First-principles data

r2SCAN+rVV10 run on polar orthorhombic (Pca21) ZrO2 with Pr on 6.25% of the cation sites and compensating vacancies on 1.56% of the O sites, cell and ions relaxed to zero stress, single Zr30Pr2O63 SQS cell finished: ECN(Pr) = 6.5, average bond length lav of Pr = 2.365 angstrom, ECN(Zr) = 6.6, average bond length lav of Zr = 2.144 angstrom, ECN(O) = 3.3, average bond length lav of O = 2.149 angstrom